Computed values

- Ag2AlGaO4 (P-3m1), 1 + 1 superlattice: LDA (remark: doubtful: it includes the strain energy of another functional's geometry) formation energy per atom -1.86 eV atom⁻¹
- Fe$_7$Hf$_2$ (C2/m): PET-OMat-S (machine-learned potential) formation energy per atom -0.19 eV atom⁻¹
- Nb5V5Cr2 (Pmma), 2 + 2 superlattice: MACE-MPA-0 (machine-learned potential) formation energy per atom 0.05 eV atom⁻¹
- V$_2$BiInO$_8$ (P2/c), (2+2) SL: PBEsol formation energy per atom -1.98 eV atom⁻¹
- MoPtPd (Imm2): MS-B86bl (remark: doubtful: it includes the strain energy of another functional's geometry) formation energy per atom -0.30 eV atom⁻¹
- Sc3Hf (P21/m): PBEsol formation energy per atom 0.01 eV atom⁻¹
- Zr$_3$Cd (I4/mmm): PBEsol formation energy per atom -0.12 eV atom⁻¹
- Pd3Cd (P63/mmc): PBEsol formation energy per atom -0.24 eV atom⁻¹
- TiCu$_4$GeSe$_3$S$_3$ (Cm), (1+1) SL: PET-MAD-S 1.6 (machine-learned potential) formation energy per atom -0.59 eV atom⁻¹
- AlSnGaNi$_2$ (P2/m), (1+1) SL: r2SCAN-L (remark: doubtful: it includes the strain energy of another functional's geometry) formation energy per atom -0.34 eV atom⁻¹
- RhIr$_2$Co$_2$ (P4/m), (1+1) SL: r2SCAN formation energy per atom 0.05 eV atom⁻¹
- TiRhCu2Ni2 (Imm2), 1 + 1 superlattice: SOGGA formation energy per atom -0.23 eV atom⁻¹
- Ru$_2$TiTa (Pccm), (2+2) SL: PBEsol formation energy per atom -0.23 eV atom⁻¹
- NiFeRh$_2$Zr$_8$ (P422), (1+1) SL: HSE06 (remark: doubtful: it includes the strain energy of another functional's geometry) formation energy per atom -0.32 eV atom⁻¹
- Ru$_3$WTi$_2$Ta$_2$ (P4/mmm), (4+4) SL: HSE06 formation energy per atom -0.58 eV atom⁻¹
- YLuNb2O8 (C2), 1 + 1 superlattice: PBEsol formation energy per atom -3.27 eV atom⁻¹
- PdPtGe (P4/nmm): LDA (remark: doubtful: it includes the strain energy of another functional's geometry) formation energy per atom -0.40 eV atom⁻¹
- Pd$_2$LaSbAs (P4/nmm): PBEsol formation energy per atom -0.97 eV atom⁻¹
- WVLa$_2$N$_4$ (Pmmm), (3+3) SL: PBEsol formation energy per atom -1.23 eV atom⁻¹
- V$_2$HfAs (Cmcm): PBEsol formation energy per atom -0.53 eV atom⁻¹
- PbBa$_8$GeP$_2$ (P4/mmm), (1+1) SL: SG4 (remark: doubtful: it includes the strain energy of another functional's geometry) formation energy per atom -0.63 eV atom⁻¹
- Ag$_2$Mg$_3$Sr (P6/mmm): PET-OMat-S (machine-learned potential) formation energy per atom -0.23 eV atom⁻¹
- PbSnCo$_2$Mn$_2$Zr$_2$ (Pmn2$_1$), (2+2) SL: PBEsol (remark: doubtful: the cells may be in different spin or electronic states, so their differences needn't come from the stated change) formation energy per atom -0.06 eV atom⁻¹
- CuPdPtCo$_2$Si (Pmm2), (1+1) SL: LDA (remark: doubtful: it includes the strain energy of another functional's geometry) formation energy per atom 0.06 eV atom⁻¹